First-principles data

Q: What does DFT (r2SCAN) give for AgF6Ta (#166)?
A: The formation enthalpy is -2.94 eV atom⁻¹.

Task: estimate the DFT-PBEsol result for Cu2GeSSe2 (Cmc21).
Answer: cell volume per atom 20.0 Å³/atom

Q: What does r²SCAN+rVV10 give for MgGeS2 (P63mc)?
A: The frequency of the lowest Γ-point optical mode (negative values denote imaginary frequencies) is 25.57 cm^-1.

Q: What does DFT (r2SCAN) give for beta-NOTa (remark: doubtful: two programs disagree under PBEsol)?
A: The average nearest-neighbour interatomic distance is 2.022 Å.

Q: What does EAM (force field) give for AgNi5 (#123)?
A: The shear modulus (VRH average) is 52.91 GPa, the Young's modulus E in the Hill approximation is 140.1 GPa, the elastic stiffness c11 is 227.9 GPa, the elastic stiffness c12 is 61.09 GPa, the elastic stiffness c13 is 111.7 GPa and the elastic stiffness c33 is 166.1 GPa.

Q: What does DFT-PBEsol give for HfO2 (#137) (ε_[001] = +3%, uniaxial)?
A: The frequency of the lowest Γ-point optical mode (negative values denote imaginary frequencies) is 63.59 cm^-1.

Task: estimate the rSCAN result for Ag5Cd (#123) (remark: doubtful: it includes the strain energy of another functional's geometry).
Answer: formation enthalpy -0.02 eV atom⁻¹

Q: What does AM05+SOC give for B19 AuTi (#51) (biaxially strained by -3% in the (100) plane)?
A: The magnetic moment is 0.21 μ_B/atom.

Task: estimate the DFT-PBEsol result for Li2CdSnTe2Se2 (Fmm2).
Answer: bulk modulus 30 GPa

Task: estimate the HISS result for Mg2MoO8Sc2W (#12) (remark: not the ground state; doubtful: the cells may be in different spin or electronic states, so their differences needn't come from the stated change).
Answer: computed band-gap energy 2.88 eV

Task: estimate the hybrid DFT (HSE06) result for B4N2AsP (Pm) (remark: without LO-TO splitting).
Answer: highest phonon wavenumber at q = 0 (without LO–TO splitting) 1044 cm^-1

Task: estimate the B1WC result for BaCaMg4Sb2Bi2 (Cm).
Answer: computed band-gap energy 1.42 eV